Task: estimate the r²SCAN+SOC result for CoPt4 in I4/mmm (+1.6% biaxial strain in the (001) plane).
Answer: D(E) averaged from about 0.2 eV below to about 0.2 eV above EF 1.091 states/eV per atom, maximum site-projected spin moment 2.165 μ_B and maximum on-site orbital magnetic moment (absolute value) 0.073 μ_B

Q: What does AM05 give for Ti3PbO (titanium lead oxide) in Cmcm, No. 63?
A: The D(E) averaged from about 0.2 eV below to about 0.2 eV above EF is 0.805 states/eV per atom.

Task: estimate the OFR2 result for CrPt5As (chromium platinum arsenide) in P4/mmm, No. 123.
Answer: D(E) averaged from about 0.2 eV below to about 0.2 eV above EF 0.790 states/eV per atom, degree of spin polarisation around EF 73.15 % and maximum site-projected spin moment 3.129 μ_B

Task: estimate the r²SCAN-L result for AgCuZn4 intermetallic in C2/m, No. 12.
Answer: D(E) averaged from about 0.2 eV below to about 0.2 eV above EF 0.209 states/eV per atom

Task: estimate the HSE06 result for WC-type ruthenium monoboride (pressurized to 6 GPa).
Answer: D(E) averaged from about 0.2 eV below to about 0.2 eV above EF 0.183 states/eV per atom and average electron speed at the Fermi level 9.693 10⁵ m/s

Task: estimate the LDA result for SnReS4 (tin rhenium sulfide) in P3m1, No. 156.
Answer: D(E) averaged from about 0.2 eV below to about 0.2 eV above EF 0.355 states/eV per atom

Q: What does r²SCAN give for V5Mn4Cu intermetallic in P4/mmm, No. 123?
A: The D(E) averaged from about 0.2 eV below to about 0.2 eV above EF is 0.519 states/eV per atom.

Task: estimate the r²SCAN result for Ta7Ni in I4/mmm.
Answer: D(E) averaged from about 0.2 eV below to about 0.2 eV above EF 0.701 states/eV per atom

Task: estimate the r²SCAN+SOC result for NpRu2 intermetallic in Fd-3m, No. 227 (remark: doubtful).
Answer: D(E) averaged from about 0.2 eV below to about 0.2 eV above EF 1.309 states/eV per atom, maximum site-projected spin moment 3.357 μ_B and maximum on-site orbital magnetic moment (absolute value) 1.490 μ_B

Q: What does LDA give for Y2TiCoSi2 in P-4m2?
A: The D(E) averaged from about 0.2 eV below to about 0.2 eV above EF is 1.263 states/eV per atom and the maximum site-projected spin moment is 0.000 μ_B.

Q: What does PBEsol give for TaCo in Pm-3m (remark: not the ground state)?
A: The D(E) averaged from about 0.2 eV below to about 0.2 eV above EF is 1.231 states/eV per atom, the average electron speed at the Fermi level is 2.527 10⁵ m/s, the degree of spin polarisation around EF is -8.19 %, the shear modulus (VRH average) is 23.11 GPa, the polycrystalline Young's modulus (Hill) is 66.29 GPa and the stiffness matrix element C11 is 171.1 GPa.

Q: What does AM05 give for CdB2Te4 in I422 (on the lattice of PbB2Te4)?
A: The D(E) averaged from about 0.2 eV below to about 0.2 eV above EF is 0.131 states/eV per atom.

Task: estimate the LDA result for Cu2ZnO3 (copper zinc oxide) in P-3m1, No. 164.
Answer: D(E) averaged from about 0.2 eV below to about 0.2 eV above EF 0.673 states/eV per atom

Task: estimate the LDA result for ordered PbSnAs0.5Sb1.5 in C2, No. 5 (constrained to the Cd2Sn2AsSb3 lattice).
Answer: D(E) averaged from about 0.2 eV below to about 0.2 eV above EF 0.338 states/eV per atom

Task: estimate the LAK result for Ti3Al7 intermetallic in C2/m, No. 12.
Answer: D(E) averaged from about 0.2 eV below to about 0.2 eV above EF 0.433 states/eV per atom

Task: estimate the r²SCAN+SOC result for delafossite PtCoO2 (uniaxial [1-100] strain of -1%).
Answer: D(E) averaged from about 0.2 eV below to about 0.2 eV above EF 0.115 states/eV per atom

Task: estimate the LDA+SOC result for Zr5Zn4Al intermetallic in P4/mmm, No. 123.
Answer: D(E) averaged from about 0.2 eV below to about 0.2 eV above EF 0.612 states/eV per atom

Q: What does optB88-vdW give for La2Zn3Hg5 in C2?
A: The D(E) averaged from about 0.2 eV below to about 0.2 eV above EF is 0.526 states/eV per atom.

Task: estimate the SCAN result for ZrRhAl5 intermetallic in P4/mmm, No. 123 (ε_biax = -2.4% in the (100) plane, all other strains zero).
Answer: D(E) averaged from about 0.2 eV below to about 0.2 eV above EF 0.301 states/eV per atom

Q: What does r²SCAN give for MnFe2Al3 intermetallic in P4/mmm, No. 123 (remark: doubtful: it relaxed to a cell whose proportions differ from the given one's by over 8%)?
A: The D(E) averaged from about 0.2 eV below to about 0.2 eV above EF is 0.702 states/eV per atom, the degree of spin polarisation around EF is -56.64 %, the stiffness matrix element C11 is 25.03 GPa, the stiffness matrix element C12 is 222.2 GPa, the stiffness matrix element C13 is 70.50 GPa and the stiffness matrix element C33 is 170.1 GPa.

Task: estimate the r²SCAN result for YRu2Zn3 intermetallic in P6/mmm, No. 191.
Answer: D(E) averaged from about 0.2 eV below to about 0.2 eV above EF 0.693 states/eV per atom

Q: What does HSE06 give for Nb5Pb in Cmmm?
A: The D(E) averaged from about 0.2 eV below to about 0.2 eV above EF is 0.631 states/eV per atom.

Task: estimate the r²SCAN+SOC result for Zn2InBi2 intermetallic in I4/mmm, No. 139 (constrained to the Zn2InSb2 lattice).
Answer: D(E) averaged from about 0.2 eV below to about 0.2 eV above EF 0.337 states/eV per atom

Q: What does LDA give for Pd6AuCu intermetallic in P4/mmm, No. 123 (remark: doubtful)?
A: The D(E) averaged from about 0.2 eV below to about 0.2 eV above EF is 1.052 states/eV per atom.

Q: What does r²SCAN+SOC give for BaNbS3 in Pm-3m?
A: The D(E) averaged from about 0.2 eV below to about 0.2 eV above EF is 0.280 states/eV per atom.

Q: What does HISS give for AsAl3N3Sb in Cm (on the lattice of InAl3N3Sb)?
A: The D(E) averaged from about 0.2 eV below to about 0.2 eV above EF is 0.051 states/eV per atom.

Q: What does WC give for Ru2PtAl3 intermetallic in P4/mmm, No. 123?
A: The D(E) averaged from about 0.2 eV below to about 0.2 eV above EF is 0.483 states/eV per atom.

Task: estimate the OFR2 result for LuYAsSb in R3m, No. 160.
Answer: D(E) averaged from about 0.2 eV below to about 0.2 eV above EF 0.132 states/eV per atom

Q: What does PBEsol+SOC give for HfTiNbSn intermetallic in P4mm, No. 99 (ε_biax = +1.6% in the (001) plane, all other strains zero)?
A: The D(E) averaged from about 0.2 eV below to about 0.2 eV above EF is 0.737 states/eV per atom, the average electron speed at the Fermi level is 3.460 10⁵ m/s, the strain energy per atom is 8.528 meV/atom and the mean in-plane stress σ∥ (positive = tensile) is 4.369 GPa.

Q: What does LDA give for TiSe2 in R-3m (+2.4% biaxial strain in the (0001) plane, other dimensions held) (remark: doubtful: the average over energy may be far from the value at the Fermi level itself, and can even change the other way)?
A: The D(E) averaged from about 0.2 eV below to about 0.2 eV above EF is 0.308 states/eV per atom.

Q: What does PBEsol give for InNbCN in P-6m2, No. 187?
A: The D(E) averaged from about 0.2 eV below to about 0.2 eV above EF is 0.601 states/eV per atom.

Task: estimate the PBEsol result for ordered Ba0.5Sr0.5Ni3 in R-3m, No. 166 (pressurized to 2 GPa).
Answer: D(E) averaged from about 0.2 eV below to about 0.2 eV above EF 0.904 states/eV per atom